Computed values

antiferrodistortive strontium titanium oxide, substitutional Al impurity at the Ti site next to a substitutional Mg impurity at the Ti site, charge -1, atom: Al with 6 O at 1.80 to 1.95 Å, part of the defect | PBEsol ΔSCF on r2SCAN geometries (remark: such values missed their lab check, which had only other elements) | core-level Al 2p binding-energy shift (relative to Al on Ti's site at charge -1) -0.03 eV
BN (F-43m), Be on B's site next to Be on B's site, charge 0 | DFT (r2SCAN) (remark: such values missed their lab check; the ground state's spin is unsure) | initial-state N 1s binding-energy shift from the perfect crystal (one atom 1.1 Å from the defect's centre) -1.00 eV | initial-state N 1s binding-energy shift from the perfect crystal (mean over 4 atoms 2.1 Å from the defect's centre) -1.20 eV | initial-state N 1s binding-energy shift from the perfect crystal (one atom 2.8 Å from the defect's centre, the lower in value of 2 sorts there) -0.49 eV | initial-state N 1s binding-energy shift from the perfect crystal (one atom 2.8 Å from the defect's centre, the higher in value of 2 sorts there) -0.41 eV
antipolar orthorhombic (Pbca) Hf0.75Zr0.25O2 with Ca on 6.25% of the cation sites and compensating vacancies on 3.12% of the O sites, stress-free, one quasi-random Hf23Zr7Ca2O62 cell | DFT (r2SCAN) (remark: not checked against measurements) | energy relative to the polar Pca21 phase -19.8 meV per formula unit
reaction 12/13 ZrAl3(s) + AlH3(N(CH3)3)(g) → 9/13 Al4C3(s) + AlN(s) + 12/13 ZrC(s) + 6 H2(g) | RPBE//rev-vdW-DF2 (remark: this method missed its lab check, putting depositions too far uphill) | electronic reaction energy -1.30 eV | reaction free energy with each gas at 1 bar (200 °C) -4.87 eV | reaction free energy with each gas at 1 bar (300 °C) -5.40 eV | reaction free energy with each gas at 1 bar (400 °C) -5.94 eV
Ga-Zn-O in the amorphous phase (Ga:Zn at. ratio 5:1), O atom (bonded to 2 Ga and 1 Zn at 1.85 to 1.95 Å), pristine structure from quench run 8 | HSE06 on r2SCAN geometries (remark: such values missed their lab check; a learned potential made the glass; the sign means little, as η is near 1) | quadrupole coupling C_Q of ¹⁷O -3.54 MHz
entrance-channel complex of the gas-phase Ti(OH)I3 + H2O → Ti(OH)2I2 + HI protolysis, spin-zero state | r2SCAN-D4//ωB97X-D3(BJ) (remark: not checked against measurements; a structure keeps a stray imaginary mode) | enthalpy at 298 K relative to the separated reactants -37.9 kJ/mol
monoclinic hafnium dioxide, substitutional C impurity at the O site next to an O vacancy, O sites: CN = 4 to Hf, d_avg = 2.20 Å, and CN = 3 to Hf, d_avg = 2.08 Å, M = 1 μB (q = +3), 0 μB (q = +2), metastable at q = +3 | DD-r2SCAN (remark: it has rearranged away from the named sites; one charge is never the lowest (negative U); the host also self-traps holes; such values missed their lab check) | vertical emission energy if radiative (hole capture at charge +2) 1.47 eV | vertical photoionization energy (hole release from charge +3) 3.58 eV
a-SiO2 terminated by OH at an areal density of 4.1 nm⁻², those unreacted O-H bonds that were held in place (2 per cell) around the step O-H* + O-HfI3* → (O)2HfI2* + HI (earlier: HfI4 binds at O-H and loses I as HI), supercell cross-section 1.5 nm² | finite-field PBEsol (remark: not checked against measurements; one small patch, and a learned potential made the glass; the product may have lower forms; each bond is taken as a local mode) | summed infrared intensity of their stretches (after the step, field normal to the surface) 16 km/mol